Simulation summary

alpha-quartz silicon dioxide (P3₂21), fluorine–magnesium complex (F_O–Mg_Si), defect charge -1, C1 point symmetry / PBEsol at r2SCAN's lattice / bond length r(F–Si) in the defect centre 1.619 Å
interstitial O in amorphous InGaZnO4, at a site where it rests at charge 0 as a peroxide ion, with O bonded to Zn at 1.97 Å, Zn at 2.02 Å, In at 2.52 Å, and O bonded to Ga at 1.92 Å, In at 2.23 Å / r²SCAN (remark: a learned potential made the glass; not checked against measurements, and a related check on crystals missed; a single hole may be bound too weakly; one site in one model; a lower form of another sort isn't counted) / (0/−) CTL below the CBM 0.40 eV / (−/2−) CTL below the CBM 0.96 eV / (0/−) CTL above the VBM 0.99 eV / (−/2−) CTL above the VBM 0.43 eV
pristine Ru(0001), surface Ru atom (bonded to H and 9 Ru; level with the adsorbate-free surface's top heavy atom; one of 3 alike) beside the adsorbed product of the step N2H4 → NHNH2* + H* (N2H4 dissociates at a bond to H), at a coverage of 0.99/nm² / r2SCAN+rVV10 (remark: the product may have lower forms) / Ru–H bond length 1.91 Å / lower end of the Ru–Ru bond-length range 2.59 Å / d_max(Ru–Ru) 2.73 Å
amorphous HfO₂ with 6.7 OH/nm², reaction O-H* + Ru(EtCp)2 → O-Ru(EtCp)* + EtCpH (Ru(EtCp)2 = bis(ethylcyclopentadienyl)ruthenium) at a full inhibitor layer of ethanol (bound by EtOH + OH* → C2H5O* + H2O; 5.9 per nm²), less one molecule per cell,, lateral cell area 1.19 nm², under 10 Pa of gas / transition-state theory on ωB97M-V//r2SCAN+rVV10 (remark: not checked against measurements; an unconfirmed saddle; one patch of a glass that a learned potential made; with estimated vibrations) / kB T² d ln k/dT for the reaction from the adsorbed state at 250 °C 2.90 eV / log10(k/s⁻¹) from the adsorbed state at 250 °C -15.5 / log10 of the reverse rate constant in s⁻¹ at 250 °C 12.7 / base-10 logarithm of the reactive sticking coefficient, 250 °C -25.8
CH₃C(CH₃)NH* dissociation to CH₃C(CH₃)N* + H* on the TiN(100) surface exposing both N and Ti / harmonic transition-state theory on r2SCAN+rVV10//rev-vdW-DF2 (remark: the same calculation in rev-vdW-DF2 missed its lab check on barriers) / log10(k1/s⁻¹), forward step, T = 200 °C 3.2 / log10(k1/s⁻¹), forward step, T = 300 °C 5.0 / log10(k1/s⁻¹), forward step, T = 400 °C 6.2 / log₁₀(k_−1/s⁻¹), reverse step, per site with θ = 1 for each reacting adsorbate, T = 300 °C 7.4 / log10 of the reaction probability per incident gas molecule at 300 °C -2.4
decomposition of adsorbed SiFCH₃ to adsorbed CH₃ and adsorbed SiF on the Mo(110) surface / harmonic transition-state theory on RPBE//rev-vdW-DF2 / log10(k1/s⁻¹), forward step, T = 200 °C 9.1 / log10(k1/s⁻¹), forward step, T = 300 °C 9.8 / log10(k1/s⁻¹), forward step, T = 400 °C 10.3 / log₁₀(k_−1/s⁻¹), reverse step, per site with θ = 1 for each reacting adsorbate, T = 300 °C 4.1